Simulation summary

formula; case; functional; remark; result
the aqueous cleavage of the Nb-N bond of NbO(OH)2-NHNbO(OH)2 (a cluster model of the oxidised surface of a nitride of Nb) by OH⁻; 3 further explicit waters, etchant at 1 mol/L, hydrolysis; r2SCAN-D4/SMD//B3LYP-D4; "this method missed its lab check; the metal has fewer neighbors than in many solids, so may react far more easily than its film; the metal may hold too few waters; ωB97M-V's barriers on metals are below measured ones; forms with a further bridge, which can be much lower, were left out"; "ΔG‡(25 °C, largest rise from reactants or any earlier minimum) 25.4 kJ mol⁻¹; base-10 logarithm of the per-bond Eyring rate in s⁻¹ at 25 °C and an etchant concentration of 1 mol L⁻¹ 8.3"
Si–Ge bond cleavage in Si(OH)F2-GeH3 (a cluster model of SiGe) by HF2⁻ in aqueous solution; 3 additional explicit H₂O, etchant at 1 mol L⁻¹, associative reaction path; LC-ωPBE-D3(BJ)/SMD//B3LYP-D4; "this method missed its lab check; ωB97M-V's barriers for Ge and SiGe are far above those from measured etch rates"; "ΔG‡(25 °C, largest rise from reactants or any earlier minimum) 62.6 kJ mol⁻¹; base-10 logarithm of the per-bond Eyring rate in s⁻¹ at 25 °C and an etchant concentration of 1 mol L⁻¹ 1.8"
NH3 attack on a Si(OSiH3)3-OH cluster representing SiO2 with Si–O bond rupture in aqueous medium; 3 additional explicit H₂O, etchant at 1 mol L⁻¹, associative reaction path; r2SCAN-D4/SMD//B3LYP-D4; this method missed its lab check; "ΔG‡(25 °C, largest rise from reactants or any earlier minimum) 121.1 kJ mol⁻¹; base-10 logarithm of the per-bond Eyring rate in s⁻¹ at 25 °C and an etchant concentration of 1 mol L⁻¹ -8.4"
the aqueous oxidation of the Ge-Si bond of GeH2(SiH3)-SiH3 (a cluster model of SiGe) by H2O2; 1 further explicit water, etchant at 1 mol/L, an alternative to the lowest path found, one-step oxidation; DLPNO-CCSD(T)/CBS//B3LYP-D4 plus ωB97M-V/SMD solvation; "this method missed its lab check; ωB97M-V's barriers for Ge and SiGe are far above those from measured etch rates"; ΔG‡(25 °C, largest rise from reactants or any earlier minimum) 152.5 kJ mol⁻¹
aqueous cleavage of the B-N bond of B(NH2)2-NHB(NH2)2 (a cluster model of boron nitride) by water, assisted by H3PO4; 3 extra explicit H2O, [etchant] = 1 M, second alternative to the lowest path found, associative; LC-ωPBE-D3(BJ)/SMD//B3LYP-D4; this method missed its lab check; ΔG‡(25 °C, largest rise from reactants or any earlier minimum) 66.0 kJ mol⁻¹
Si–O bond cleavage in SiF3-OSiH3 (a cluster model of SiO2) by OH⁻ in aqueous solution; 2 additional explicit H₂O, etchant at 1 mol L⁻¹, associative reaction path; ωB97M-V/C-PCM//B3LYP-D4; this method missed its lab check; "ΔG‡(25 °C, largest rise from reactants or any earlier minimum) 73.7 kJ mol⁻¹; base-10 logarithm of the per-bond Eyring rate in s⁻¹ at 25 °C and an etchant concentration of 1 mol L⁻¹ -0.1"
Si–Si bond rupture in aqueous medium with HF2⁻ as the etching species (silicon represented by the cluster SiH2(SiH3)–SiH3); 6 additional explicit H₂O, etchant at 1 mol L⁻¹, associative reaction path; ωB97M-V/SMD//B3LYP-D4; "this method missed its lab check; rough, as its top isn't a saddle"; "ΔG‡(25 °C, largest rise from reactants or any earlier minimum) 111.5 kJ mol⁻¹; base-10 logarithm of the per-bond Eyring rate in s⁻¹ at 25 °C and an etchant concentration of 1 mol L⁻¹ -6.7; log10 of the dilute-limit bimolecular TST rate constant per bond in M⁻¹ s⁻¹ at 25 °C -6.7"
the aqueous oxidation of the Si-Ge bond of Si(GeH3)(OH)F-GeH3 (a cluster model of SiGe) by peracetic acid; 3 further explicit waters, etchant at 1 mol/L, an alternative to the lowest path found, multistep oxidation; PBE0-D3(BJ)/SMD//B3LYP-D4; "this method missed its lab check; ωB97M-V's barriers for Ge and SiGe are far above those from measured etch rates"; ΔG‡(25 °C, largest rise from reactants or any earlier minimum) 59.4 kJ mol⁻¹
Si-N bond breaking by H2O (aqueous, Si3N4 cluster model Si(NH2)2(OH)-NHSiH3); in neat water with 4 additional explicit waters, associative route; LC-ωPBE-D3(BJ)/SMD//B3LYP-D4; "this method missed its lab check; ωB97M-V's Si-N barriers are far below those from measured etch rates"; "ΔG‡(25 °C, largest rise from reactants or any earlier minimum) 55.5 kJ mol⁻¹; common logarithm of the transition-state theory (TST) rate per bond per second in pure water at 25 °C 3.1"
the aqueous cleavage of the Si-N bond of SiF3-NHCH3 (a cluster model of SiCN) by HF with H3O⁺; 3 further explicit waters, etchant at 1 mol/L, its parts already together, associative path; r2SCAN-D4/SMD//B3LYP-D4; "this method missed its lab check; ωB97M-V's Si-N barriers are far below those from measured etch rates"; "ΔG‡(25 °C, largest rise from reactants or any earlier minimum) 74.2 kJ mol⁻¹; log10 of the reaction rate per bond in 1/s from the Eyring equation at 25 °C with the preassociated etchant complex at 1 M -0.2"
the aqueous cleavage of the Si-H bond of Si(SiH3)2F-H (a cluster model of silicon) by OH⁻ with N(CH3)4⁺; 3 further explicit waters, etchant at 1 mol/L, its parts already together, an alternative to the lowest path found, associative path; ωB97M-V/SMD//B3LYP-D4; "this method missed its lab check; rough, as a constrained structure stands in for a saddle"; ΔG‡(25 °C, largest rise from reactants or any earlier minimum) 54.3 kJ mol⁻¹
the aqueous cleavage of the Si-N bond of SiF3-N(SiH3)2 (a cluster model of silicon nitride) by HF; 4 further explicit waters, etchant at 1 mol/L, an alternative to the lowest path found, associative path; PBE0-D3(BJ)/SMD//B3LYP-D4; "this method missed its lab check; ωB97M-V's Si-N barriers are far below those from measured etch rates"; ΔG‡(25 °C, largest rise from reactants or any earlier minimum) 42.2 kJ mol⁻¹